Simulation summary

- scandium indium nitride (Sc6InN7) (space group No. 166), +2% equibiaxial strain in (0001), other strain components zero: SevenNet-0 (machine-learned potential) strain energy Es 12.59 meV/atom, mean biaxial stress (tension positive) 8.499 GPa
- Hf2TiCN2 (space group No. 107), +0.5% equibiaxial strain in (001): MACE-MPA-0 (machine-learned potential) strain energy Es 1.043 meV/atom, mean biaxial stress (tension positive) 2.933 GPa
- RuRh (space group C2), -0.5% biaxial strain in the (010) plane: PET-OMAD-S (machine-learned potential) strain energy Es 1.338 meV/atom, mean biaxial stress (tension positive) -3.224 GPa
- L12 TiCo3 (space group Pm-3m), -3% biaxial strain in the (110) plane, other dimensions held: PET-OMat-S (machine-learned potential) strain energy Es 31.17 meV/atom, mean biaxial stress (tension positive) -16.14 GPa
- GaAl3O6 (space group R3), +2.4% biaxial strain in the (0001) plane: PBE strain energy Es 15.64 meV/atom, mean biaxial stress (tension positive) 11.46 GPa
- gallium aluminum oxide (GaAlO3) (space group No. 8), +1% equibiaxial strain in (001): PBEsol strain energy Es 2.012 meV/atom, mean biaxial stress (tension positive) 3.532 GPa
- Ti3MoCo2 intermetallic (space group No. 42), [100] axis strained by +3%, remaining dimensions unchanged: SevenNet-0 (machine-learned potential) strain energy Es 7.827 meV/atom, uniaxial tensile stress (negative in compression) 5.647 GPa
- Cr2SiO4 (space group No. 70), [001] axis strained by +3%, remaining dimensions unchanged: SevenNet-l3i5 (machine-learned potential) strain energy Es 9.282 meV/atom, uniaxial tensile stress (negative in compression) 8.257 GPa
- zinc-blende AlP (space group F-43m), -1.2% biaxial strain in the (110) plane: LDA strain energy Es 3.361 meV/atom, mean biaxial stress (tension positive) -2.170 GPa
- CoNiCu (space group P3m1), -2.4% uniaxial strain along [11-20]: EAM (force field) strain energy Es 4.456 meV/atom, uniaxial tensile stress (negative in compression) -5.532 GPa
- CrMoO6, sheet, -0.5% biaxial strain in its plane: PET-OMAD-S (machine-learned potential) strain energy Es 0.228 meV/atom, avg. in-plane σ2D (tension > 0) -0.429 N/m
- TiZr2Al (space group R-3m), +1.6% uniaxial strain along [11-20], other dimensions held: SevenNet-0 (machine-learned potential) strain energy Es 2.217 meV/atom, uniaxial tensile stress (negative in compression) 2.169 GPa